Simulation summary

r2SCAN+rVV10 gives the etch step (*O)2SiF2 + HF(g) + HF(g) → (*O)SiF3 + *OH + HF(g) (HF breaking the Si-O back bond, with a second HF as the proton's relay) on hydroxylated α-quartz SiO2(0001) with 9.7 geminal silanols per nm² (simulation cell with a 1.44 nm² cross-section parallel to the surface) a length of the new Si-F bond in the product of 1.58 Å and a length of the new O-H bond in the product of 0.97 Å.